Computed values

BiRh₄Nb₄Sb₃ [P4̄3m, cubic] was studied in DFT-PBEsol, where its enthalpy of mixing ΔH_mix from the F4̄3m end members NbRhSb and NbRhBi equals -3.005 meV/atom, its polycrystalline Poisson's ratio ν (Hill average) equals 0.384, its polycrystalline longitudinal sound velocity equals 4.741 km s⁻¹, its speed of sound (shear waves, polycrystal) equals 2.056 km s⁻¹ and its θD from the mean sound velocity equals 256.3 K.